compound	symmetry	functional	remark	ω$_{max}$(Γ) [cm-1]
tetragonal ZrPtCu$_2$	P4/mmm	SevenNet-l3i5 (machine-learned potential)	without LO-TO splitting	165
Ba2PI	P-3m1	r2SCAN meta-GGA	without LO-TO splitting	225